Task: estimate the DFT-HSE06 result for MgLaCuZn(110) [F4̄3m, No. 216] (9.7 Å film).
Answer: calculated energy gap 0.00 eV

Q: What does DFT-HSE06 give for Rh₂Sn(001) [Pnma, No. 62] (8.0 Å film)?
A: The calculated energy gap is 0.00 eV.